Calculated properties

| Formula | Case | Functional | Remark | Result |
|---|---|---|---|---|
| Si vacancy near the SiO2/Si0.75Ge0.25(001) interface (Si0.75Ge0.25 strained to Si) | 3.5 Å into the Si0.75Ge0.25 from interface 1 | HSE06 | one site in one model; one charge is only metastable; a nearby site is lower; a lower state of another sort isn't counted; includes a wider rearrangement of the stack; this method missed its lab check | thermodynamic charge-state transition energy (+1/0) from the valence band top of Si0.75Ge0.25 -0.38 eV |
| vacancy on a Si site near the interface of pseudomorphic Si on Si0.75Ge0.25(001) | 7.4 Å into the Si from interface 1, at a site bonded to 4 Si | TASK | one site in one model; the same calculation in HSE06 missed its lab check | thermodynamic charge-state transition energy (0/-1) from the valence band top of Si0.75Ge0.25 0.44 eV; thermodynamic charge-state transition energy (-1/-2) from the valence band top of Si0.75Ge0.25 0.60 eV |
| B_Si near the interface of HfO2/SiO2 on Si-strained Si0.75Ge0.25(001) | 0.0 Å into the Si0.75Ge0.25 from interface 1, the upper (001) face of Si0.75Ge0.25 against SiO2 | HISS | one site in one model; one charge is only metastable; includes a wider rearrangement of the stack; the same calculation in HSE06 missed its lab check | thermodynamic charge-state transition energy (+1/0) from the valence band top of Si0.75Ge0.25 -1.00 eV |